Calculated properties

* RbK₂BiBr₆ (R3, No. 146): r2SCAN+rVV10 Rb 4p PDOS per atom integrated over occupied states 6.0, occupied Rb 4p band centre relative to the VBM -9.11 eV, K 3p PDOS per atom integrated over occupied states 6.0, occupied K 3p band centre relative to the VBM -11.84 eV, Bi 6s PDOS per atom integrated over occupied states 2.0, occupied Bi 6s band centre relative to the VBM -9.02 eV
* Ca₂TaN₃ (Cmc2₁, No. 36): r²SCAN Bader volume averaged over Ca sites 12.5 Å^3, Bader volume averaged over Ta sites 11.3 Å^3, Bader volume averaged over N sites 16.4 Å^3
* Sc3RhC4 (C2/m): r²SCAN real dielectric function ε1(633 nm) 8.4, imaginary permittivity ε″ at 633 nm 18
* NbGeSb (P4/nmm, No. 129): r²SCAN Bader volume averaged over Nb sites 15.2 Å^3, Bader volume averaged over Ge sites 17.8 Å^3, Bader volume averaged over Sb sites 24.4 Å^3